Calculated properties

- MoIr2Pt6 in P-31m: r²SCAN density 20.28 g/cm³, energy above competing phases 68 meV/atom, cohesive energy 6.11 eV/atom, states at Fermi level 1.09 per eV per atom